Simulation summary

Q: What does DFT-PBEsol give for an ultrathin sheet of tungsten diselenide (remark: without LO-TO splitting)?
A: The highest phonon wavenumber at q = 0 (without LO–TO splitting) is 309 1/cm.

Q: What does DFT-PBEsol give for Cu7Al (space group R-3m, No. 166) (-2.4% biaxial strain in the (11-20) plane)?
A: The calculated energy band gap is 0.00 eV.

Task: estimate the PET-OMat-S (machine-learned potential) result for wurtzite silicon carbide (-1.5% uniaxial strain along [11-20]).
Answer: strain energy 3.585 meV atom⁻¹ and longitudinal stress in uniaxial tension (+) or compression (−) -7.286 GPa

Q: What does optB88-vdW give for ZrMoS4 (space group P2/m, No. 10) (at 4 GPa)?
A: The cell volume per atom is 18.5 Å³ per atom.

Task: estimate the DFT-PBEsol result for delafossite LaCuO2 (space group R-3m, No. 166).
Answer: lowest ω_opt(Γ) (< 0 if imaginary) 112.9 1/cm

Q: What does DFT-PBE give for LaBi2FeO6 (space group R3, No. 146) (remark: doubtful)?
A: The hole effective mass (harmonic mean over directions) is 2.074 mₑ.

Task: estimate the AM05 result for W2MoCrN4 (space group P-3m1, No. 164) (-3% uniaxial strain along [0001]) (remark: doubtful: the average over energy may be far from the value at the Fermi level itself, and can even change the other way).
Answer: density of states within about 0.2 eV of the Fermi energy 0.456 states/eV per atom

Task: estimate the DFT-r2SCAN result for NiZrP2 (space group P4/nmm, No. 129).
Answer: density of states within about 0.2 eV of the Fermi energy 0.362 states/eV per atom, shear modulus (VRH average) 83.83 GPa, polycrystalline Young's modulus (Hill) 214.4 GPa, elastic stiffness c11 275.9 GPa, elastic stiffness c12 92.29 GPa and elastic stiffness c13 114.9 GPa